* HfO2 (Pca21), Mg on Hf's site next to interstitial H, charge 0, spin 1/2, about C1 symmetry, nucleus: O with 3 Hf at 2.02 to 2.21 Å, 2.6 Å from the atom with the most spin: HSE06 (remark: this charge is never the stable one; the electron may be partly the host's own) net p-electron spin within the atom's projector augmented-wave sphere 0.059 electrons
* corundum (Al2O3), Au substitutional on Al, charge +1, spin 1/2, about C1 symmetry, nucleus: O with 3 Al at 1.91 to 2.08 Å and 1 Au at 2.01 Å, 2.01 Å from the atom with the most spin: HSE06 net p-electron spin within the atom's projector augmented-wave sphere 0.031 electrons